Computed values

| Compound | Case | Method | Remark | Shortest bond length Ru-Ru [Å] | Longest bond length Ru-Ru [Å] | Bond length Ru-Mo (to the adsorbate) [Å] |
|---|---|---|---|---|---|---|
| bare Ru(0001) | surface Ru atom (bonded to 9 Ru, and to Mo of the adsorbate; 0.1 Å below the adsorbate-free surface's top heavy atom) beside intact adsorbed Mo(NtBu)2(NMe2)2, coverage 0.63 per nm² | r2SCAN+rVV10 | partly dissociated, with a bond stretched by over 18% | 2.55 | 2.82 | 2.32 |